We ran r²SCAN on CdInAsS (R3m) and found that its volume is 27.0 Å³/atom.

When Zr6CoAl2 intermetallic (P-62m, No. 189) is calculated with r²SCAN, the elongation of the equilibrium shape is 1.02, the flatness of the equilibrium shape is 1, the share of the equilibrium shape on its main form of face is 34 %, the mean surface energy of the equilibrium shape is 1.78 J/m², the formation energy of a 5 nm particle is -0.054 eV per atom and the sphericity of the equilibrium shape is 0.97.

We ran r²SCAN on the (0001) surface plane of BaCu2Ga intermetallic (R-3m, No. 166) (remark: on (0001), N next to Ba, H to Cu) and found that its energy of NH3's fragments side by side in r2SCAN is -1.28 eV.

When bismuth ruthenium oxide (BiRuO5) (P1, No. 1) is calculated with r2SCAN+rVV10, the density is 5.86 g/cm³, the energy above competing phases is 159 meV/atom and the cohesive energy is 4.25 eV/atom.

When β-aluminum telluride is calculated with r2SCAN+rVV10, the energy of formation is -0.53 eV/atom. Experiment gives Al2Te3 (phase not stated) a formation enthalpy of -78 kcal/mol, or -0.676 eV/atom (298 K, combustion microbomb calorimetry).

When Li3MnNb4O12 (P1) is calculated with r²SCAN, the largest atomic moment is 4.03 μB, the magnetisation is 0.22 T, the size of the spin polarisation at Fermi level is 68 % and the lead of parallel spins over the best other order is 5 meV per magnetic atom.

When silver tin selenide (Ag4SnSe5) (P1, No. 1) is calculated with r²SCAN, the energy of formation is -0.17 eV/atom.

We ran r2SCAN+rVV10 on rubidium lanthanum cadmium sulfide (RbLaCdS3) (Cmcm, No. 63) and found that its energy of formation is -1.69 eV/atom.

When actinium magnesium silver phosphide (AcMgAgP2) (P3m1, No. 156) is calculated with r²SCAN, the bulk modulus is 72 GPa.

When sodium hafnium selenide (Na4HfSe4) (P42/nmc, No. 137) is calculated with HSE06, the calculated least direct gap is 3.22 eV.

We ran r²SCAN on a dilute Ti dopant in β-diniobium carbide and found that its heat of solution of Ti is -0.31 eV, its heat of solution of Ti at saturation is 0.29 eV and its change of volume by one atom of Ti is -1.4 Å³.

When Lu3SbSe2 (P-3m1) is calculated with r2SCAN+rVV10, the energy of the cheapest swap of two unlike atoms is 5.70 eV.

We ran r²SCAN on orthorhombic arsenic pentoxide and found that its energy of formation is -1.21 eV/atom. Experiment gives it a formation enthalpy of -921 kJ/mol, or -1.36 eV/atom (298 K).

When Ruddlesden–Popper TiLaKO4 is calculated with G0W0 with the Bethe-Salpeter equation (from r2SCAN), the energy of the lowest direct exciton by G0W0 and the Bethe-Salpeter equation is 4.28 eV and the calculated binding energy of the exciton that the optical gap counts is 0.55 eV.

When the (201) surface plane of hafnium titanium nitride (Hf5TiN5) (C2/m, No. 12) is calculated with r²SCAN, the work function is 2.74 eV.

We ran HSE06, as a correction to r2SCAN+rVV10 on the (111) surface plane of CsAlO2 (cesium aluminate) (Fd-3m, No. 227) (atoms: as cut) and found that its ionisation energy by HSE06 is 6.30 eV and its electron affinity by HSE06 is 0.08 eV.

We ran r2SCAN+rVV10 on Ni4CdSb12 (Im-3) and found that its energy of formation is -0.11 eV/atom.

When Hf3Ti2Ge3 (P63/mcm) is calculated with r²SCAN, the net moment is 0.00 μB/atom.

When the (10-10) surface of Ti10GeSb6 (P-31m) is calculated with r²SCAN, the work function is 4.35 eV.

We ran r²SCAN on ilmenite-type zinc metasilicate (0001) (R-3, No. 148) and found that its surface energy is 0.69 J/m2.

When the (11-22) surface of VFe3Al2 (P-3m1) is calculated with r²SCAN, the work function is 4.16 eV.

We ran r2SCAN+rVV10 on TbIrIn intermetallic (P-62m, No. 189) and found that its volume is 21.0 Å³/atom.

We ran r²SCAN on the (001) surface plane of ZrIrBe intermetallic (Pmma, No. 51) (slab: large) and found that its adsorption energy of H by r2SCAN is -0.944 eV.

When Sm5Tl2 intermetallic (Ibam, No. 72) is calculated with r²SCAN, the mean surface energy of the equilibrium shape is 0.89 J/m², the share of the equilibrium shape on its main form of face is 22 %, the flatness of the equilibrium shape is 1.04, the elongation of the equilibrium shape is 1 and the sphericity of the equilibrium shape is 0.96.

When CaBi2S4 (R-3m) is calculated with HSE06+D3, the calculated band gap is 1.71 eV.

We ran RPBE on TiGeSi (Cmcm, No. 63) (compare: mixture) and found that its band gap in RPBE is 0.00 eV.

When a neutral Zn-site vacancy in TiIrZn2 intermetallic (Fm-3m, No. 225) is calculated with r²SCAN, the change of the net moment by a vacancy is 0.00 μB.

When holmium nickel arsenide (Ho2NiAs2) (P63/mmc, No. 194) is calculated with r²SCAN, the volume is 20.2 Å³/atom.

When Ca2Ag3Ga intermetallic (Cm, No. 8) is calculated with r²SCAN, the energy of formation is -0.35 eV/atom.

When the (110) surface plane of ZrNi4Zn intermetallic (F-43m, No. 216) (spin-restricted) is calculated with RPBE, the surface energy is 1.80 J/m2.

We ran r2SCAN+rVV10 on FeNbTe3 (P21/m) and found that its largest atomic moment is 2.85 μB, its magnetisation is 0.00 T, its size of the spin polarisation at Fermi level is 0.00 % and its lead of parallel spins over the best other order is -80 meV per magnetic atom.

When Ag3AsSe4 (Pmn21) is calculated with HSE06, the calculated least direct gap is 0.91 eV and the calculated band gap with spin-orbit coupling is 0.88 eV.